DFT results

H-Si(111) surface with each top Si atom singly terminated, etch step (*Si)3Si• + CH2F2(g) → (*Si)3SiF + CH2F(g) (the dangling bond taking F from CH2F2), 1.15 nm² cell | rev-vdW-DF2//r²SCAN+rVV10 (remark: r2SCAN+rVV10 missed its lab check on barriers; semilocal DFT tends to lower or remove radicals' barriers) | activation barrier (from the adsorbed state): 0.80 eV | transition-state energy (relative to the separated reactants): 0.63 eV | reverse barrier (from the adsorbed products): 1.27 eV | overall barrier (largest rise from any state to a later one, desorption included): 0.80 eV
Pca21-phase Hf0.5Zr0.5O2 doped with 3.12% La and 3.12% Ga (cation-site basis) and containing 1.56% compensating O vacancies (O-site basis), stress-free, one quasi-random Hf15Zr15LaGaO63 cell, uniform polarization reversal with the polar and spacer layers swapping roles | PBEsol (remark: not checked against measurements) | energy of the reversed state relative to the start, with the dopants left in place: 16.4 meV per formula unit | spontaneous polarization (half the charge switched along c): 48.1 μC/cm²
wet-etch step in which HF in water breaks the Si-Ge bond of the SiGe cluster model SiF3-GeH3, 3 further explicit waters, etchant at 1 mol/L, associative path | ωB97M-V/C-PCM//B3LYP-D4 (remark: this method missed its lab check) | Gibbs energy of the product complex relative to the separated reactants (25 °C): -69.5 kJ/mol
the gas-phase ion-pair formation e⁻ + GaCl(PH3) → GaCl⁻ + PH3⁺ + e⁻ | B2GP-PLYP-D3(BJ)//ωB97X-D3(BJ) (remark: not checked against measurements) | thermochemical threshold energy at 0 K: 9.69 eV
amorphous In-Ga-Zn oxide (In:Ga:Zn = 3:1:2), metal atom (of those within 4 Å) whose 1s level changes most at interstitial H (charge +1) | r²SCAN ΔSCF (remark: not checked against measurements; a learned potential made the glass; some sites include a lasting rearrangement of the glass) | scatter (1σ) of the core-level Zn 2p binding-energy shift (over 6 sites where that is Zn): 0.42 eV
bare Rh(111), C atom (bonded to H, 2 C and Mg; one of 5 alike) of intact adsorbed MgCp2, coverage 1.01 per nm² | r²SCAN ΔSCF on r²SCAN+rVV10 geometries (remark: its lab check passed, but had no case like this; partly dissociated, with a bond stretched by over 18%; at best metastable, as a reacted form is lower; a charge-transfer final state, so the main line may lie higher) | core-level C 1s binding energy (from the Fermi level, calibrated to one measured line): 284.37 eV
(100) surface of β-ZrF4 with one ZrF4 unit added, ligand transfer F* + SiCl2(CH3)2 → Cl* + SiFCl(CH3)2, which hands Cl to the added Zr atom (originally bonded to 6 F), 1.54 nm² cell | r²SCAN+rVV10 | length of the new Cl-Zr bond in the product: 2.34 Å
surface reaction C2H4* → CH2CH* + H* on the Si-terminated IrSi(011) surface (axes b < a < c) | rev-vdW-DF2 (remark: not checked against measurements) | reaction energy (each species adsorbed separately): 0.15 eV
stepped (0001) surface of 4H-SiC (bilayer step height), all other surface sites capped by H, reaction SiH2(g) → SiH2* (addition to dangling bonds; one Si atom bonds to the bare site) at a bare C atom at a step's edge, a neighbouring C bears H, 2.62 nm² cell | r²SCAN+rVV10 (remark: not checked against measurements; a structure isn't fully relaxed) | reaction energy (from the separated reactants to the product): -3.20 eV
gaseous [Sc(SMe)3]2 | PBE0-D3(BJ) | shortest Sc-S distance (centre to ligand): 2.366 Å | longest Sc-S distance (centre to ligand): 2.633 Å | intrinsic atomic orbital charge on the central Sc: 1.02 e | Bader charge on the central Sc: 1.84 e | distance between the two central atoms: 2.908 Å
interstitial N at the (211) twin grain boundary in C11b MoSi2, one solute atom per 0.85 nm² | PBEsol (remark: not checked against measurements) | segregation energy from an interstitial site in bulk MoSi2 (negative if bound) (most stable site): -1.99 eV
amorphous Al2O3 with no terminating surface groups, reaction Hf(NMe2)4 → Hf(NMe2)3* + NMe2* (Hf(NMe2)4 = tetrakis(dimethylamido)hafnium) at a full inhibitor layer of (dimethylamino)trimethylsilane (bound by SiMe3(NMe2) → SiC4H12N* + CH3*; 0.9 per nm²), 1.11 nm² cell, gas at 10 Pa | transition-state theory on optB88-vdW//r²SCAN+rVV10 (remark: not checked against measurements; an unconfirmed saddle; one patch of a glass that a learned potential made; with estimated vibrations) | log10 of the rate constant of the reaction from the adsorbed state in s⁻¹ (250 °C): -6.4
InGaZnO4 in P2/m, F-F pair (F_{i}–F_{O}), Ga and Zn ordered in rows, charge +1, spin 1/2, on the O site with 2 Ga and 2 Zn at a mean 1.99 Å, about C1 symmetry, nucleus: F with 1 Ga at 1.83 Å, part of the defect, 4.05 Å from the atom with the most spin | PBEsol on HSE06 geometries (remark: in a test radical the isotropic part was over 25% off the all-electron value) | isotropic ¹⁹F hyperfine coupling a: -1.72 MHz | axial ¹⁹F hyperfine coupling b (A∥ = a + 2b): 2.30 MHz
wet-etch step in which H3PO4 in water breaks the Si-O bond of the SiO2 cluster model SiF3-OSi(OH)F2, 3 further explicit waters, etchant at 1 mol/L, associative path | LC-ωPBE-D3(BJ)/SMD//B3LYP-D4 (remark: this method missed its lab check) | Gibbs energy of the reactant complex relative to the separated reactants (25 °C): 4.3 kJ/mol | Gibbs energy of the first intermediate relative to the separated reactants (adduct, 25 °C): -14.6 kJ/mol | Gibbs energy of the second transition state relative to the separated reactants (Si-O forms, 25 °C): 11.4 kJ/mol | Gibbs energy of the second intermediate relative to the separated reactants (adduct, 25 °C): 7.5 kJ/mol | Gibbs energy of the third transition state relative to the separated reactants (Si-O breaks and H transfer, 25 °C): 35.2 kJ/mol | Gibbs energy of the product complex relative to the separated reactants (25 °C): 19.7 kJ/mol
baddeleyite-type HfO2, Sn incorporated on the Hf sublattice (SnHf), net spin 1 μB at charge -1 and 0 μB at charge -2 | r²SCAN + one-dimensional multiphonon theory with HSE06 coupling (remark: one charge is never the lowest (negative U); such values missed their lab check badly, and real capture can be far faster) | direct multiphonon capture cross-section at 300 K (electron capture at charge -1): 2.5e-16 cm²
NiAl in Pm-3m, free-standing 3.04 nm thick (110) film, 15 atomic layers, 300 K, current along [001] | r2SCAN (remark: not checked against measurements) | ballistic conductance per width: 36.9 G₀/nm | ballistic conductance per cross-sectional area: 0.942 ×10¹⁵ S/m² | ratio to the bulk's ballistic conductance per area: 0.954 | ratio to the bulk's conductivity (at the same constant relaxation time): 0.843